Calculated properties

cubic RhAl in #221, solute Ti atoms, chemical potentials bounded by the elemental phases or spontaneous vacancy formation, competing compounds not considered by r2SCAN meta-GGA (remark: this method missed its lab check) → Rh-rich equilibrium activation enthalpy of diffusion via V_Al, with its most stable site as the zero of energy 2.75 eV, equilibrium activation energy for diffusion by the Al vacancy mechanism, relative to its most stable site (Al-rich limit) 4.53 eV
cubic PtAl₂ in #225, solute Bi atoms, chemical potentials bounded by the elemental phases or spontaneous vacancy formation, competing compounds not considered by RPBE on r2SCAN geometries (remark: the same calculation in r2SCAN missed its lab check) → Pt-rich equilibrium activation enthalpy of diffusion via V_Al, with its most stable site as the zero of energy 1.24 eV, equilibrium activation energy for diffusion by the Al vacancy mechanism, relative to its most stable site (Al-rich limit) 3.84 eV
tetragonal NbAl₃ in #139, solute Ca atoms, chemical potentials bounded by the elemental phases or spontaneous vacancy formation, competing compounds not considered by r2SCAN meta-GGA (remark: this method missed its lab check) → Nb-rich equilibrium activation enthalpy of diffusion via V_Al, with its most stable site as the zero of energy 3.30 eV, equilibrium activation energy for diffusion by the Al vacancy mechanism, relative to its most stable site (Al-rich limit) 5.68 eV